PuOs<sub>2</sub> (space group Fd-3m) by SOGGA -> elastic stiffness coefficient c<sub>44</sub> 49.32 GPa, maximum local spin moment 4.651 μB, Poisson's ratio (Voigt–Reuss–Hill average) 0.425, longitudinal sound speed in the polycrystalline material 3.906 km s⁻¹, S-wave velocity of the polycrystalline material 1.409 km s⁻¹, Debye temperature from elastic constants 184.8 K
WPd<sub>7</sub> (space group I4/mmm) by PET-MAD-S 1.6 (machine-learned potential) -> elastic stiffness coefficient c<sub>44</sub> 95.61 GPa, Poisson's ratio (Voigt–Reuss–Hill average) 0.332, longitudinal sound speed in the polycrystalline material 4.726 km s⁻¹, S-wave velocity of the polycrystalline material 2.368 km s⁻¹, Debye temperature from elastic constants 321.1 K
FeCo<sub>2</sub>Al<sub>4</sub> (space group I4/mmm) by MACE-MPA-0 (machine-learned potential) -> elastic stiffness coefficient c<sub>44</sub> 101.2 GPa, Poisson's ratio (Voigt–Reuss–Hill average) 0.245, longitudinal sound speed in the polycrystalline material 7.283 km s⁻¹, S-wave velocity of the polycrystalline material 4.233 km s⁻¹, Debye temperature from elastic constants 594.5 K
Ni2PbGa2 (space group P63/mmc) by MACE-MPA-0 (machine-learned potential) -> elastic stiffness coefficient c<sub>44</sub> 45.64 GPa, Poisson's ratio (Voigt–Reuss–Hill average) 0.346, longitudinal sound speed in the polycrystalline material 3.593 km s⁻¹, S-wave velocity of the polycrystalline material 1.744 km s⁻¹, Debye temperature from elastic constants 224.4 K
Ti<sub>2</sub>MoSn (space group P4<sub>2</sub>/mmc) by PET-OMat-S (machine-learned potential) (remark: doubtful: the cell is unstable against strain in DFT) -> elastic stiffness coefficient c<sub>44</sub> 47.06 GPa, Poisson's ratio (Voigt–Reuss–Hill average) 0.320, longitudinal sound speed in the polycrystalline material 5.474 km s⁻¹, S-wave velocity of the polycrystalline material 2.817 km s⁻¹, Debye temperature from elastic constants 362.9 K
TiMnSb (space group P4/nmm) by SevenNet-l3i5 (machine-learned potential) -> elastic stiffness coefficient c<sub>44</sub> 9.63 GPa, Poisson's ratio (Voigt–Reuss–Hill average) 0.405
Ta<sub>7</sub>Ag<sub>6</sub> (space group R-3m) by PET-OMAD-S (machine-learned potential) -> elastic stiffness coefficient c<sub>44</sub> 48.60 GPa, Poisson's ratio (Voigt–Reuss–Hill average) 0.353, longitudinal sound speed in the polycrystalline material 4.304 km s⁻¹, S-wave velocity of the polycrystalline material 2.050 km s⁻¹, Debye temperature from elastic constants 266.4 K
tetragonal CaTaNO2 (space group P4mm) by SevenNet-l3i5 (machine-learned potential) -> elastic stiffness coefficient c<sub>44</sub> 37.57 GPa, Poisson's ratio (Voigt–Reuss–Hill average) 0.310, longitudinal sound speed in the polycrystalline material 4.950 km s⁻¹, S-wave velocity of the polycrystalline material 2.597 km s⁻¹, Debye temperature from elastic constants 362.7 K